DFT results

Cs2Rb(CO3)2 (space group C2/m) was studied in hybrid DFT (HSE06), where its theoretical minimum direct energy gap equals 0.21 eV.

cubic francium lithium samarium iodide Fr2LiSmI6 (space group Fm-3m, #225) was studied in hybrid DFT (HSE06) (remark: 4f levels left out), where its theoretical minimum direct energy gap equals 3.93 eV, its theoretical fundamental gap including spin–orbit effects equals 3.68 eV and its theoretical minimum vertical band gap in the presence of SOC equals 3.68 eV.